DFT results

| compound | space group | case | functional | result |
|---|---|---|---|---|
| BiB3S6 | Pa-3 | - | hybrid DFT (HSE06) | calculated least direct gap 2.15 eV |
| TiNi3 | P63/mmc | - | DFT (r2SCAN) | volume 11.4 Å³/atom |
| LiY2CuSe4 | P21/c | (001) surface | DFT (r2SCAN) | surface energy 0.52 J/m2 |
| Be2GaAl3O8 | P21/c | - | an optimally tuned hybrid with spin-orbit coupling | calculated band gap 8.93 eV |